Calculations on WIr3O8 in P2/m with PET-OMat-S (machine-learned potential) yield a volume of 11.3 Å³/atom.